Simulation summary

Compound & Symmetry & Case & Functional & Remark & Result \\
\hline
vacuum-separated ZrO2 (101) slab containing 8 cation planes and constructed from the non-centrosymmetric orthorhombic structure (space group Pca2_1) & - & polar c axis, +3% in-plane biaxial strain, unpassivated & r2SCAN+rVV10 & not checked against measurements; includes the effect of the field from its faces' net charge; it may have no barrier to the lower form; only metastable & energy above the lowest structure found for this film 35 meV per cation \\
NF3 adsorbate on the (010) face of fluorinated β-Ga2O3, 2.9 terminal F/nm² and 8.7 bridging F/nm² & - & molecular adsorption, coverage 0.73 nm⁻² & ωB97M-V//r2SCAN+rVV10 & not checked against measurements; the surface is metastable, as it has a lower form & adsorption energy (negative if bound) -0.49 eV \\
an extra Mo atom in amorphous Ga2O3 & - & charge +5, Fermi level at mid-gap, mean over cells' lowest sites & PBEsol on r2SCAN geometries & not checked against measurements; a learned potential made the glass; charge or spin leaves the guest in some cells; this method may prefer other sites & solution energy (against bulk Mo) -2.99 eV; solution energy (against a free Mo atom) -10.10 eV \\
V_O near the orthorhombic HfO2(100)/amorphous SiO2 interface & - & a-SiO2 side, 5.7 Å from interface 1, site with 2 Si nearest neighbors & HSE06 & one site in one model; this method missed its lab check & isotropic Si-29 hyperfine coupling of the atom with the most spin (charge state -1) -1076.1 MHz \\
amorphous InGaZnO_x (In/Ga/Zn molar ratio 1/4/1) & - & O atom (bonded to 1 In and 2 Ga; 2.94 Å from the defect) at interstitial H (charge -1; as a hydroxyl; nearest metals Ga at 2.5 Å, Ga at 2.7 Å, In at 2.7 Å, In at 2.7 Å and Zn at 2.8 Å) & LAK on r2SCAN geometries & such values missed their lab check; a learned potential made the glass; metals trap two of the electrons, and in HSE06 such forms are almost never as stable as charge +1; includes a lasting rearrangement of the glass & quadrupole coupling C_Q of ¹⁷O 3.87 MHz \\
CaF2(111) & - & ligand transfer F* + HCl → Cl* + HF, which hands Cl to a top Ca atom (originally bonded to 7 F), 1.52 nm² cell & transition-state theory on RPBE//r2SCAN+rVV10 & r2SCAN+rVV10 missed its lab check on barriers; a higher saddle may lie on the way & log10 of the rate of crossing the barrier in s⁻¹ (from the gas at 1 Torr, per free site, 150 °C) -0.2; log10 of the rate of crossing the barrier in s⁻¹ (from the gas at 1 Torr, per free site, 250 °C) 0.3; log10 of the rate of crossing the barrier in s⁻¹ (from the gas at 1 Torr, per free site, 350 °C) 0.7 \\
amorphous Ga-Zn-O with Ga:Zn = 1:1 & - & O atom (bonded to 2 Ga and 1 Zn; 2.50 Å from the defect) at interstitial H (charge -1; as H on metal; nearest metals Zn at 1.7 Å, Zn at 1.7 Å, Zn at 2.8 Å, Zn at 3.1 Å and Ga at 3.2 Å) & r2SCAN & not checked against measurements; a learned potential made the glass; usually not the lowest form at this charge; without the cell's charged background, about 0.2 eV higher per unit of positive charge; with the core hole its sign may differ & initial-state O 1s binding-energy shift (relative to its element's mean in the defect-free film) -0.07 eV; initial-state O 1s binding-energy shift (relative to the same atom without the defect) -0.20 eV \\
Si-O bond-breaking step in wet etching of SiO2 (modeled by the Si(OSiH3)F2-OSiH3 cluster) by liquid water & - & extra explicit H2O: 2, medium: pure water, mechanism: associative & ωB97M-V/SMD//B3LYP-D4 & this method missed its lab check & electronic energy of the third intermediate relative to the separated reactants (adduct) -22.0 kJ/mol; electronic energy of the fourth transition state relative to the separated reactants (Si-O breaks) -16.8 kJ/mol; electronic energy of the product complex relative to the separated reactants -27.8 kJ/mol \\
amorphous In-Ga-O with In:Ga = 1:2 & - & Ga atom (with a share of the trapped electrons; neighbours O at 1.88, 1.88 and 1.93 Å; nearest metal Ga at 2.78 Å; 1.5 Å from the defect) at an O vacancy (charge 0; the missing O was bonded to 2 In and 2 Ga; nearest metals Ga at 1.5 Å, In at 1.8 Å, In at 2.2 Å, Ga at 2.5 Å and Ga at 3.7 Å) & LAK ΔSCF on r2SCAN geometries & not checked against measurements; a learned potential made the glass & core-level Ga 2p binding-energy shift (relative to its element's mean in the defect-free film) -0.17 eV \\
monoclinic As2Se3 & P21/c & I on Se's site, on the 4e site with 2 As neighbours at a mean 2.43 Å & DD-RSH-CAM & - & distance from the I atom to its nearest neighbour, As (charge +1) 2.64 Å; displacement of the I atom from the lattice site (charge +1) 0.19 Å; distance from the I atom to its nearest neighbour, As (charge 0) 2.66 Å; displacement of the I atom from the lattice site (charge 0) 0.39 Å; distance from the I atom to its nearest neighbour, As (charge -1) 2.64 Å; displacement of the I atom from the lattice site (charge -1) 0.46 Å \\
single Al atom adsorbed on Mo(211) & - & - & transition-state theory on RPBE with r2SCAN+rVV10's prefactor & the same calculation in r2SCAN+rVV10 missed its lab check on barriers; the prefactor is assumed, and may be tenfold off & rate per path of exchange with a surface atom (25 °C) 6.7e-14 s⁻¹; rate per path of exchange with a surface atom (100 °C) 1e-08 s⁻¹; rate per path of exchange with a surface atom (250 °C) 0.0085 s⁻¹; rate per path of exchange with a surface atom (400 °C) 16 s⁻¹ \\
interstitial Ge near the interface of HfO2/SiO2 on Si0.75Ge0.25(001) strained to Si & - & 0.9 Å into the Si0.75Ge0.25 from interface 4, the lower (001) face of Si0.75Ge0.25 against SiO2, bonded to 3 O at charge +2, bonded to 2 Si at charge -1 & TASK & one site in one model; its depth differs with its charge; the same calculation in HSE06 missed its lab check & effective correlation energy U (charge +1) 0.23 eV \\
hexagonal La2O3 & P-3m1, #164 & Y–Hf complex (Y_La–Hf_La), charge 0, spin 1/2, about C1 symmetry, nucleus: Hf with 6 O at 2.10 to 2.16 Å, part of the defect, 3.78 Å from the atom with the most spin & PBEsol on HSE06 geometries & - & net spin on the atom (in its Voronoi cell) 0.004 electrons \\
SiH2I adsorbed on Si-terminated NbSi2(10-12) precovered with 5.2 I per nm² & - & 1.53 nm² cell & rev-vdW-DF2 & this method missed its lab check on clean surfaces; the surface itself rearranges; an adsorbed state may be short-lived; a bond is so stretched that an adsorbate may be little more than its pieces; the clean surface was searched harder than the layer & change in adsorption energy from the clean surface (positive if weaker) 0.64 eV \\
TiSi2 & Cmcm, #63 & Cr in an interstitial position (Cr_i) & PBEsol on r2SCAN geometries & not checked against measurements & solution energy (against bulk Cr) 1.99 eV \\
gaseous AlF3(PMe3) & - & name: trifluoro(trimethylphosphine)aluminium & G0W0@ωB97X-D3(BJ)//ωB97X-D3(BJ) & not checked against measurements & binding energy of occupied level 2 (counted from the highest, with levels of like energy grouped) 13.5 eV; binding energy of occupied level 3 (counted from the highest, with levels of like energy grouped) 13.5 eV; binding energy of occupied level 4 (counted from the highest, with levels of like energy grouped) 13.6 eV; binding energy of occupied level 5 (counted from the highest, with levels of like energy grouped) 14.2 eV; binding energy of occupied level 6 (counted from the highest, with levels of like energy grouped) 14.5 eV; binding energy of occupied level 7 (counted from the highest, with levels of like energy grouped) 14.9 eV \\